Formula & Space group & System & Theory & Remark & Result \\
\hline
one W atom on free-standing monolayer 1T-PtS2 with one S vacancy in the upper face & - & - & RPBE on r²SCAN+rVV10 geometries & not checked against measurements; assumes that the spin changes freely; a lower state that displaces an atom of the sheet isn't counted & Eb for penetration through the sheet, from the most stable site 3.47 eV \\
monoclinic zirconia & P21/c & (Ge_Zr–N_O) defect complex, defect charge -1, O site with CN = 4, host d(O–Zr) = 2.15–2.27 Å & DFT (r2SCAN) & - & net Bader charge of one zirconium atom located 3.5 Å from the centre of the defect 2.66 e; net Bader charge of one oxygen atom located 3.7 Å from the centre of the defect -1.37 e; net Bader charge of one zirconium atom located 3.9 Å from the centre of the defect 2.67 e; net Bader charge of one zirconium atom located 4.1 Å from the centre of the defect 2.66 e \\
gas-phase dissociative electron attachment e⁻ + Te(OH)(OMe) → Te(OH) + OCH3⁻ & - & - & r²SCAN-D4//ωB97X-D3(BJ) & not checked against measurements & thermochemical threshold at 0 K 0.79 eV \\
clean Mo(110) surface & - & MoO2Cl2 adsorbed on a full inhibitor layer of trimethoxy(phenyl)silane (bound by SiPh(OMe)3 → SiC9H13O3* + ½ H2; 1.3 per nm²), less one molecule per cell,, slab cell with a surface area of 1.54 nm² & optB88-vdW//r²SCAN+rVV10 & not checked against measurements & molecular adsorption energy (negative if bound) -4.93 eV \\
beryllium- and tantalum-doped TiO2 anatase (1 Be and 2 Ta in place of titanium in 16 formula units) & - & most stable arrangement identified, P1 cell fully relaxed at 0 GPa, ideal anatase axis convention with a ≤ b & r²SCAN+rVV10 & not checked against measurements & length of lattice vector a 3.797 angstrom; lattice parameter b 3.797 angstrom; lattice constant c 9.518 angstrom; unit-cell volume per formula unit (V/Z) 34.31 Å^3; maximum deviation of the cell angles from 90° 0.2 ° \\
SiOCH model surface of methylated a-SiO2 (2.8 Si-CH3/nm², 1.4 OH/nm²) & - & CF3COOH adsorbed, 1.45 nm² periodic slab, gas held at 10 Pa & transition-state theory on HSE06-D3(BJ)//r²SCAN+rVV10 & not checked against measurements; one patch of a glass that a learned potential made; the slab may have a lower form & log10 θeq of the intact molecule at 250 °C, neglecting reactions -6.4 \\
interstitial H near the interface of amorphous HfO2 on amorphous SiO2 & - & 4.0 Å into the amorphous HfO2 from interface 2, bonded to 1 O at charge +1, bonded to 3 Hf at charge -1 & DFT (r2SCAN) & one site in one model; a metastable level in HSE06; the H stays a proton, with its electrons on the stack's own atoms; not converged with the cell's size; the same calculation in HSE06 missed its lab check & (+1/0) charge transition level above the VBM of amorphous HfO2 4.20 eV \\
4H-SiC (P63mc) doped with indium to 1.0×10²¹ cm⁻³ (2.08% of the silicon sites) & - & neutral dopant in a periodic supercell, hexagonal site with 4 C neighbors, undoped r2SCAN lattice parameters, 3m site symmetry, without SOC & TASK on r²SCAN geometries & not checked against measurements; another form is close in energy, and other methods may prefer it & energy of the VBM above the Fermi level for the undoped host at the same hole concentration, assuming rigid bands 0.168 eV; Fermi-level DOS of the undoped crystal in the rigid-band approximation (RBA) at the same hole density p 9e+21 per eV per cm³ \\
wurtzite-structure Zn0.67Mg0.33O with 8.33% cation-site occupancy by yttrium and 4.17% charge-compensating metal-site vacancies & - & zero pressure, one Zn26Mg16Y4O48 SQS & DFT (PBEsol) & not checked against measurements & c-axis longitudinal speed of sound under open-circuit conditions 6.24 km/s \\
penetration of atomic silicon into the aluminum-terminated (110) surface of Al3Ta & - & 1.4 Si atoms/nm², from its most stable site on the surface to that 2.15 to 5 Å deep & RPBE on rescaled rev-vdW-DF2 geometries & not checked against measurements; metastable, as a structure with a displaced host atom lies lower; a lower minimum on the outer side makes the barrier from there higher; the saddle leads to a state with a displaced host atom & energy barrier for the entire pathway, neglecting zero-point vibrational energy 3.01 eV \\
dissociative electron attachment to gas-phase WCl2 yielding Cl⁻ and WCl & - & - & PBE0-D3(BJ)//ωB97X-D3(BJ) & not checked against measurements; a ground state's spin is unsure & thermochemical threshold at 0 K 0.97 eV \\
amorphous GaZnO_x (Ga/Zn = 5/1) & - & O atom (bonded to 3 Ga; 3.39 Å from the defect) at an O vacancy holding one H (charge -1; as H on metal; the missing O was bonded to 2 Ga and 1 Zn; nearest metals Ga at 1.2 Å, Ga at 1.8 Å, Zn at 2.5 Å, Ga at 3.3 Å and Ga at 3.3 Å) & HSE06 on r²SCAN geometries & such values missed their lab check; a learned potential made the glass; metals trap two of the electrons, and in HSE06 such forms are almost never as stable as charge +1 & NQCC C_Q for ¹⁷O 6.06 MHz \\
beryllium–titanium neutral-atom pair in isolation & - & lowest-energy electronic solution found, vs. two non-interacting atoms & scalar-relativistic CCSD(T) & not checked against measurements & interaction energy at a separation of 1.3 Å 6.225 eV; interaction energy at a separation of 1.4 Å 4.632 eV; interaction energy at a separation of 1.5 Å 3.513 eV; interaction energy at a separation of 1.6 Å 2.695 eV; interaction energy at a separation of 1.8 Å 1.517 eV; interaction energy at a separation of 2 Å 0.679 eV \\
β-Si3N4(0001) surface terminated with 6.0 OH nm⁻² and 6.0 NH nm⁻² & - & H2O adsorbed on a full inhibitor layer of (dimethylamino)trimethylsilane (bound by SiMe3(NMe2) + H* → SiC3H9* + C2H7N; 2.0 per nm²), 1.50 nm² periodic slab, gas held at 10 Pa & transition-state theory on optB88-vdW//r²SCAN+rVV10 & r2SCAN+rVV10 missed its lab check on layers' densities and losses; the slab has a lower form & log10 θeq of the intact molecule at 250 °C, neglecting reactions -8.4 \\
one Na atom on free-standing graphene with a Stone-Wales defect & - & at the transition state for passing through & r²SCAN+rVV10 & - & atom–sheet distance, measured from the sheet's mid-plane 0.18 angstrom; electrons lost by Na according to Bader charge analysis 0.82 e; μ_Na (Hirshfeld) 0.01 μB; total spin magnetic moment 1 μB; nearest-neighbor Na–C distance 2.10 angstrom; sheet deformation energy 8.24 eV \\
vanadium on W's site in free-standing monolayer WSSe (Janus 2H) & - & - & dielectric-dependent range-separated hybrid r²SCAN & depends on the cell's size; such values missed their lab check & trap level Et − Ev (+/0) 0.17 eV; trap depth Ec − Et (+/0) 2.59 eV; absolute (+1/0) transition level (vacuum level = 0) -5.94 eV \\
bare (100) face of TiN & - & N atom (bonded to H and 2 C) of intact adsorbed imidazole, areal coverage of 0.86 per square nanometer & r²SCAN+rVV10 & - & N-H bond distance 1.00 angstrom; d_min(N–C) 1.35 angstrom; maximum N–C bond length 1.37 angstrom; height relative to the topmost heavy atom of the surface before adsorption 4.3 angstrom \\
gaseous BCl2(acac) & - & name: (acetylacetonato)dichloroborane & B2GP-PLYP-D3(BJ)//ωB97X-D3(BJ) & not checked against measurements & vertical ionisation energy (VIE) 9.87 eV; adiabatic IE 9.26 eV; electron affinity (vertical) 0.86 eV; adiabatic electron affinity EA_ad 1.29 eV; vertical electron detachment energy of the anion 1.62 eV \\
dissociative electron attachment to gas-phase MoCl2I yielding I⁻ and MoCl2 & - & - & CCSD(T)//ωB97X-D3(BJ) & not checked against measurements & thermochemical threshold at 0 K -0.33 eV \\
isolated slab of 6 cation layers cleaved from bulk rutile TiO2 (P42/mnm) along the (101) plane & - & 2×1 cell, with 1 × (O replaced by 2 F) on each face per 50 Å² cell & r²SCAN+rVV10 & not checked against measurements & ⟨dM–O⟩ for surface μ_3-O 1.99 angstrom; mean Bader charge qB of μ_3-O at the surface -1.20 e \\
a free-standing (0001) film of 10 cation layers cut from wurtzite (P63mc) AlN & - & 2×2 cell, with 3 × (OH⁻ added on the positive face and H⁺ added on the negative face) per 33 Å² cell & r²SCAN+rVV10 & not checked against measurements; sensitive to the arrangement of H & vacuum level difference between the polar faces (positive minus negative) 2.73 eV \\
reaction LuBr2(g) → LuBr(g) + Br(g) & - & - & ωB97M-V//ωB97X-D3(BJ) & not checked against measurements & bond dissociation energy at 0 K 3.64 eV \\
reaction 4/3 AlH3(N(CH3)3)(g) + 1/2 [RhCl(CO)2]2(g) → RhAl(s) + 1/3 AlCl3(g) + 4/3 N(CH3)3(g) + 2 CO(g) + 2 H2(g) & - & - & CCSD(T) with measured sublimation enthalpies and rev-vdW-DF2's formation energy of the solid & - & ΔH(298 K) of reaction -2.16 eV \\
zinc-blende ZnS(110), with one H2S for each top Zn, a third of them split into SH and H & - & C atom (in C3H9Si; bonded to 3 H and Si; one of 3 alike) of the adsorbed product of the step S-H* + SiMe3(NMe2) → S-SiMe3* + HNMe2, areal coverage of 0.82 per square nanometer & HSE06 ΔSCF on r²SCAN+rVV10 geometries & its lab check passed, but had no case like this; the surface is metastable, as it has a lower form; the product may have lower forms & C 1s XPS peak position on a binding-energy scale zeroed at the adsorbate-free surface's vacuum level and calibrated with one measured line 289.21 eV \\